Computed values

1. bismuth cluster (n = 4) on a monolayer MoTe$_{2}$ support, non-reacted adsorption configuration: r²SCAN+rVV10 (remark: this method missed its lab check) heaped or upright minus flat-lying energy difference -1.40 eV
2. 6-atom Sb cluster on the bare MgO(100) surface, non-reacted adsorption configuration: rev-vdW-DF2 (remark: the same calculation in r2SCAN+rVV10 missed its lab check; the flat form isn't level) heaped or upright minus flat-lying energy difference -1.57 eV
3. a 3-atom Mg cluster on TiN(111), with a full layer of O in the places of the next N, unreacted with the surface: RPBE (remark: the same calculation in r2SCAN+rVV10 missed its lab check; an idealized termination) heaped or upright minus flat-lying energy difference 1.14 eV
4. Rh_5 cluster on α-cristobalite SiO$_{2}$(101) (2.4 OSiMe3/nm², 2.4 OH/nm²), non-reacted adsorption configuration: rev-vdW-DF2 (remark: the same calculation in r2SCAN+rVV10 missed its lab check; may include a change of the surface itself; an atom lies within the surface; rests on an intact structure that is metastable against reacting with the surface; the flat form isn't level) heaped or upright minus flat-lying energy difference -1.32 eV
5. Mg_3/β-Si$_{3}$N$_{4}$(0001) (bare surface), non-reacted adsorption configuration: rev-vdW-DF2 (remark: the same calculation in r2SCAN+rVV10 missed its lab check; an atom lies within the surface; the surface is metastable, as it has a lower form) heaped or upright minus flat-lying energy difference 0.74 eV
6. 5-atom Co cluster on the bare RuAl(110) surface, non-reacted adsorption configuration: DFT (PBEsol) (remark: the same calculation in r2SCAN+rVV10 missed its lab check) heaped or upright minus flat-lying energy difference 0.74 eV
7. 6-atom Re cluster on the bare ZrN(100) surface, non-reacted adsorption configuration: DFT (PBEsol) (remark: the same calculation in r2SCAN+rVV10 missed its lab check; the flat form isn't level) heaped or upright minus flat-lying energy difference -0.85 eV
8. a 6-atom Rh cluster on bare monoclinic WO3(001), unreacted with the surface: DFT (PBEsol) (remark: the same calculation in r2SCAN+rVV10 missed its lab check; may include a change of the surface itself; the flat form isn't level) heaped or upright minus flat-lying energy difference -2.03 eV
9. 3-atom Nb cluster on the bare AlN(10$\bar{1}$0) surface, non-reacted adsorption configuration: DFT (PBEsol) (remark: the same calculation in r2SCAN+rVV10 missed its lab check; the flat form isn't level) heaped or upright minus flat-lying energy difference 1.64 eV
10. Pd_4 on hydroxylated monoclinic HfO$_{2}$($\bar{1}$11), terminal OH density 2.3 nm⁻², bridging OH density 2.3 nm⁻², non-reacted adsorption configuration: r²SCAN+rVV10 (remark: this method missed its lab check; may include a change of the surface itself) heaped or upright minus flat-lying energy difference -0.56 eV
11. a 6-atom Sb cluster on monolayer 1T-HfS2, unreacted with the surface: DFT (PBEsol) (remark: the same calculation in r2SCAN+rVV10 missed its lab check; the flat form isn't level) heaped or upright minus flat-lying energy difference -1.44 eV
12. 6-atom Sn cluster on the bare RuO$_{2}$(110) surface, non-reacted adsorption configuration: r²SCAN+rVV10 (remark: this method missed its lab check; a larger cell may hold a lower, longer shape; the slab's magnetism may be an artefact; the flat form isn't level) heaped or upright minus flat-lying energy difference 1.06 eV
13. Mn_4 on ML 1T-PtSe$_{2}$, non-reacted adsorption configuration: HSE06+D3(BJ)//r²SCAN+rVV10 (remark: the same calculation in r2SCAN+rVV10 missed its lab check; rests on an intact structure that is metastable against reacting with the surface; the program warned about an electronic state; its magnetic state differs between methods; the flat form isn't level) heaped or upright minus flat-lying energy difference -0.10 eV